DFT-LDA run on Hg3ZnSeSTe2 in Cm finished: formation enthalpy = -0.2 eV/atom
BLYP run on low quartz (SiO2) (remark: doubtful: it includes the strain energy of another functional's geometry) finished: formation enthalpy = -2.8 eV/atom [measured: formation enthalpy = -911.5 kJ/mol (low-temperature quartz, 298 K)]
DFT (PBEsol) run on SnAlInGeO6 in R3 finished: formation enthalpy = -1.9 eV/atom
DFT (PBEsol) run on nickel indium antimonide (Ni3In2Sb2) in C2/m finished: formation enthalpy = -0.2 eV/atom